We ran PBEsol ΔSCF on r²SCAN+rVV10 geometries on a C atom (bonded to 3 H and N; C-N 1.45 Å) of intact adsorbed Zr(NEtMe)4 on hydroxyl-covered monoclinic ZrO2(-111) with a bridging OH density of 4.5 × 10¹⁴ cm⁻² (θ = 0.75 nm⁻²) (remark: not checked against measurements; a bond of the surface opens) and found that its C 1s core-level shift (CLS) vs. gas-phase Zr(NEtMe)4 C bonded to 3 H and N, mean of 4 alike atoms is -0.33 eV.
When a surface Hf atom (bonded to 6 O, and to C of the adsorbate; 1.1 Å below the adsorbate-free surface's top heavy atom) beside intact adsorbed CO on hydroxyl-covered monoclinic HfO2(001) with a bridging OH density of 7.6 × 10¹⁴ cm⁻² (θ = 0.95 nm⁻²) is calculated with r²SCAN+rVV10, the shortest Hf–O bond is 1.99 Å, the distance from Hf to its farthest bonded O neighbor is 2.23 Å and the r(Hf_surf–C_ads) is 2.52 Å.
We ran r²SCAN molecular dynamics on a knocked-on aluminum atom in AlN [P63mc, no. 186] (wurtzite, knock-on atom bonded to 4 N, 192-atom cell, 0 K, recoil along [-0.52 1 -0.48 0.13] (41° from a bond direction), path passing 0.4 Å from the Al atom 3.1 Å ahead) (remark: not checked against measurements; from the kinematics of one head-on collision with a free atom) and found that its kinematic threshold energy Eth of incident H ions for any lasting lattice damage is 425 eV, its kinematic threshold energy Eth of incident He ions for any lasting lattice damage is 131 eV, its kinematic threshold energy Eth of incident B ions for any lasting lattice damage is 72.2 eV, its kinematic threshold energy Eth of incident F ions for any lasting lattice damage is 60.8 eV, its kinematic threshold energy Eth of incident Ar ions for any lasting lattice damage is 61.3 eV and its kinematic threshold energy Eth of incident As ions for any lasting lattice damage is 75.8 eV.
When the surface reaction (CH3)3CNH2* → CH3C(CH2)(CH3)NH2* + H* over Ru(0001) in the presence of 2.5 adsorbed acac groups per nm² (1.59 nm² cell, acac: acetylacetonate) is calculated with r²SCAN+rVV10//rev-vdW-DF2 (remark: the same calculation in rev-vdW-DF2 missed its lab check on clean surfaces' barriers), the activation energy from the adsorbed reactant is 0.52 eV.
We ran LAK on r²SCAN geometries on an In atom (bonded to 6 O at 2.10 to 2.36 Å) in amorphous oxide with a metal composition of In:Ga:Zn = 3:2:1 (quenched structure 8, no defects) (remark: such values missed their lab check, which had only other elements; a learned potential made the glass) and found that its nuclear quadrupole interaction constant C_Q(¹¹⁵In) is 241 MHz.
We ran harmonic transition-state theory on r²SCAN+rVV10//rev-vdW-DF2 on CH3NH2* → CH3* + NH2* on the Al/Cu-terminated θ-CuAl2(101) surface (remark: the same calculation in rev-vdW-DF2 missed its lab check on barriers) and found that its log10(kf/s⁻¹) at 200 °C is -5.0, its log10(kf/s⁻¹) at 300 °C is -1.9, its log10(kf/s⁻¹) at 400 °C is 0.3, its log10 kb (s⁻¹ per site, unit coverages) at 300 °C is -11.0 and its log10 of the reactive sticking probability at 300 °C is -8.1.
When one helium atom introduced into the amorphous W2N structure (ensemble average over cells, no zero-point contribution) is calculated with RPBE on rescaled r²SCAN geometries (remark: not checked against measurements; leaves out a cell with no converged saddle; for H in metallic glasses such barriers are mostly above the measured ones; a learned potential made the glass), the apparent activation energy of He permeation per atom, gas-phase reference is 4.25 eV and the diffusion energy barrier is 3.04 eV.
When the dissociation of adsorbed CH3CH2I into adsorbed C2H5 and I on Br-precovered Mo(110) (5.3 Br atoms per nm²) (lateral cell area: 1.12 nm²) is calculated with rev-vdW-DF2 (remark: this method missed its lab check on clean surfaces' barriers; the layer rearranges into a higher form than its reference, and a lower one may exist), the activation energy from the adsorbed reactant is 0.45 eV, the ETS − E(separately adsorbed products) is 1.71 eV and the coverage-induced shift of the transition-state energy from its clean-surface value, both relative to the gas phase is 0.71 eV.
We ran DLPNO-CCSD(T)/CBS//B3LYP-D4 plus ωB97M-V/SMD solvation with no outer waters on the aqueous-phase displacement of H2O from the [GaI(H2O)5]²⁺ ion by I⁻ to form [GaI2(H2O)4]⁺ (remark: the same calculation in ωB97M-V/SMD missed its lab check; the method's mean absolute error on like measurements is 9.5 log units) and found that its decadic logarithm of the complexation constant at 25 °C is 2.9.
When a knocked-on oxygen atom in InGaZnO4 (layered, Ga/Zn-ordered structure, axes b < a < c, bonded to 3 In and 1 Zn, 182-atom cell at 0 K, kicked about 3° off [001], 60° from pointing at a bonded neighbour, on a line that passes 1.7 Å from the Zn atom 4.1 Å ahead) is calculated with r²SCAN molecular dynamics, the maximum excursion d_max of the primary knock-on atom (PKA) following a recoil of 11.9 eV is 2.56 Å and the maximum excursion d_max of the primary knock-on atom (PKA) following a recoil of 13.1 eV is 2.86 Å.
We ran LAK with a full core hole on r²SCAN geometries on an O atom (neighbours Zn at 1.95 Å (which has 4 O), Zn at 2.14 Å (5 O), In at 2.24 Å (5 O), In at 2.27 Å (6 O)) in amorphous InZnO_x (In/Zn = 1/3) (pristine structure from quench run 6, 1 eV line broadening, absolute energy scale set by the measured peak of ZnO) (remark: such values missed their lab check; a learned potential made the glass) and found that its O K-edge onset energy (σ = 0.25 Mb) is 531.50 eV, its centre of gravity of the oxygen K-edge X-ray absorption spectrum over 528–548 eV is 537.90 eV, its O K-edge NEXAFS peak position (1st of 4) is 533.6 eV, its E_peak (O K-edge XAS, 2nd of 4 peaks) is 535.0 eV, its O K-edge XAS peak energy E_peak (3rd of 4) is 536.9 eV and its O K-edge XAS peak position (4th of 4 peaks) is 541.3 eV.
We ran r²SCAN ΔSCF on HSE06 geometries on an O atom (bonded to 2 Si at 1.64 to 1.65 Å with an angle of 142°; 2.3 Å from the defect's centre; 0.1 Å into the Si from the interface) at a regular Si-Si bond with added O (charge 0; 1.5 Å into the Si from the interface) in a stack of SiO2-covered Si(001) (model #3) (remark: atoms' shifts narrowly missed their lab check; one small model of the interface; includes this model's interface dipole) and found that its O 1s binding energy shift relative to the average inside the defect-free amorphous SiO2 is -0.98 eV.
We ran harmonic transition-state theory on rev-vdW-DF2 on the reaction BH3* → BH2* + H* on Ir(111) precovered with 21.3 B per nm² (1.03 nm² cell) (remark: this method missed its lab check on clean surfaces' barriers; the surface itself rearranges; the layer rearranges into a higher form than its reference, and a lower one may exist; the search may have missed a lower arrangement of the layer) and found that its log10(kf/s⁻¹) at 200 °C is 10.7, its log10(kf/s⁻¹) at 300 °C is 11.2, its log10(kf/s⁻¹) at 400 °C is 11.6, its log10 kb (s⁻¹ per site, unit coverages) at 300 °C is 3.7 and its log10 of the reactive sticking probability at 300 °C is 0.0.
We ran r²SCAN+rVV10//rev-vdW-DF2 on the reaction SiHBr2* → SiBr2* + H* on Sc/Si-terminated ScSi(010) (axes c < a < b) (remark: the same calculation in rev-vdW-DF2 missed its lab check; an adsorbate has partly split; only an estimate, as no saddle converged) and found that its activation energy from the adsorbed reactant is 0.28 eV.
When cleavage along the (211) plane of CuBe [Pm-3m, no. 221] (interlayer spacing 1.09 Å at the cut, mixed Cu/Be termination on both faces) is calculated with r2SCAN, the traction at a rigid opening displacement of 1.4 Å is 18.4 GPa, the traction at a rigid opening displacement of 1.9 Å is 10.5 GPa, the traction at a rigid opening displacement of 2.6 Å is 4.03 GPa and the traction at a rigid opening displacement of 3.6 Å is 1.06 GPa.
When the reaction TiF4* → TiF3* + F* on Al-terminated γ-TiAl(110) precovered with 8.8 CH3 per nm² (lateral cell area: 1.37 nm²) is calculated with rev-vdW-DF2 (remark: this method missed its lab check on clean surfaces' barriers; the layer has a lower arrangement that the search missed; the barrier may be too high, as the path starts above the reactants' lowest state; the surface itself rearranges; the layer rearranges into a higher form than its reference, and a lower one may exist; the search may have missed a lower arrangement of the layer; may include a further rebuilding of the surface; the layer is metastable; any barrier to entering the layer is left out), the transition-state level on the energy profile, with the gas-phase reactant as zero is -0.41 eV.
When a loss peak (mostly the N-H stretch of hydrogen-bonded NH2 bonded to Hf and Si) in the infrared difference spectrum (after less before, reacting groups only, field normal to the surface, 20 cm-1 line width) of the step N-H* + N-HfCl3* → (N)2HfCl2* + HCl (earlier: HfCl4 binds at N-H and loses Cl as HCl) on β-Si3N4(0001) with 6.0 NH2 and 6.0 NH per nm² (1.5 nm² cell) is calculated with r²SCAN+rVV10 (remark: such values missed their lab check in r2SCAN+rVV10; the product may have lower forms), the vibrational frequency in the harmonic approximation is 3320 cm^-1.
When the reaction Nb-O + NH3 → Nb-NH2 + H-O of one molecule with one Nb-O bond in Nb2O5 glass (for one representative 2.05 Å Nb–O bond, attacked Nb coordinated by 7 O, leaving O by 2 Nb, Nb–O–Nb angle 110°) is calculated with transition-state theory on r²SCAN+rVV10 (remark: not checked against measurements; a learned potential made the glass; other bonds change too; may be several orders of magnitude too high; the search is unsure in glasses with a metal; includes the molecule's move from another atom, where it may react more easily; the attacked bond doesn't fully break; no tunnelling or back reaction), the log10 rate coefficient (s⁻¹, molecule already at the bond, 25 °C) is -20.3.
When interstitial Cr in WN [Pm-3m] is calculated with r2SCAN (remark: not checked against measurements), the Cr defect formation energy (reference: elemental bulk Cr) is -0.95 eV.
We ran PBEsol on HSE06 geometries on the (C_{O} + Zr_{Si}) complex in α-quartz SiO2 (charge +1, spin 1/2, about C1 symmetry, nucleus: Zr with 5 O at 1.89 to 2.58 Å and 1 C at 2.13 Å, part of the defect, 2.13 Å from the atom with the most spin) (remark: a lower, rearranged state exists; the isotropic part is numerically unsure by about 3 MHz; the isotropic part lacks core polarization) and found that its isotropic ⁹¹Zr HFCC is 24.1 MHz.
We ran HSE06 on r²SCAN+rVV10 geometries on layered hexagonal AlN co-doped with 8.33 cat% Mg and 8.33 cat% Si, held flat (in-plane lattice fixed to that of wurtzite (0001) at +3% biaxial strain, one Al40Mg4Si4N48 special quasirandom structure) (remark: not checked against measurements) and found that its valence band maximum relative to that of the wurtzite film, aligned at the anions is 0.81 eV and its lowest unoccupied eigenvalue with the wurtzite film's set to zero (anion alignment) is 0.84 eV.
When a Co_{In} center in bixbyite In2O3 [Ia-3, no. 206] (In site with 6 O ligands, mean bond length 2.18 Å, net spin moment 4 μB when the charge is 0 and 3 μB when it is -1) is calculated with DD-r²SCAN (remark: the carrier changes its orbital on the way; a real capture probably passes through an excited state; such barriers missed their lab check, and real ones can be far lower), the electron capture barrier Eb (classical, CCD, initial charge state q = 0) is 0.00 eV and the electron capture barrier from Marcus theory (initial charge state 0) is 0.00 eV.
When a Ga atom (bonded to 5 O at 1.88 to 2.06 Å) in amorphous GaZnO_x (Ga/Zn = 5/1) (quenched structure 3, no defects) is calculated with LAK on r²SCAN geometries (remark: such values missed their lab check; a learned potential made the glass), the nuclear quadrupole coupling constant C_Q of ⁷¹Ga is 20.5 MHz.
When interstitial O diffusion along the Σ5 (210)[001] symmetric tilt boundary of CsCl-type RuAl is calculated with r2SCAN (remark: not checked against measurements), the migration activation energy Ea,m parallel to [001] is 0.35 eV, the migration activation energy Ea,m parallel to [1-20] is 1.78 eV, the migration barrier along the easiest direction, referenced to bulk is -1.24 eV and the migration barrier in the easiest direction minus the bulk's, plus the segregation energy is -1.97 eV.